Calculated properties

At the HSE12s level, a (010) slab of potassium ditungstate in P2₁/c (slab thickness = 6.9 Å) shows an ionization energy of 6.70 eV.